Task: estimate the transition-state theory on rev-vdW-DF2//r2SCAN+rVV10 (no better than guessing on published processes) result for the initial uptake of tetrakis(dimethylamido)hafnium after the inhibitor N,N-dimethylaniline (100 Pa; a layer with a one-molecule gap in each cell wherever it stays) on pristine W(110) compared to a-HfO2 with a surface OH density of 6.7 per nm² (precursor pressure of 10 Pa) (remark: this method missed its lab check on sticking probabilities; first steps on ideal surfaces, not a film's selectivity; one patch of a glass that a learned potential made; this approach missed its lab check on selectivity; uptake on W(110) is rough).
Answer: log10 of the ratio of the uptake rate on W(110) to that on HfO2 at 150 °C -5.4, log10 of the ratio of the uptake rate on W(110) to that on HfO2 at 250 °C -6.5 and log10 of the ratio of the uptake rate on W(110) to that on HfO2 at 350 °C -6.9